Calculated properties

Q: What does DD-r2SCAN give for the V_O defect in rhombohedral LaAlO3 (most stable configuration of each charge state) (remark: rough, as the host's stress is far from linear; not checked against measurements)?
A: The pressure coefficient of the transition level's height above the valence band (+2/+1) is -5 meV/GPa and the pressure coefficient of the transition level's depth below the conduction band (+2/+1) is -3 meV/GPa.

Task: estimate the HSE06 result for a F_O-V_Si pair in low quartz (SiO2) (most stable configuration of each charge state) (remark: depends on the cell's size; not checked against measurements).
Answer: pressure coefficient of the transition level's height above the valence band (0/-1) -16 meV/GPa and pressure coefficient of the transition level's depth below the conduction band (0/-1) 121 meV/GPa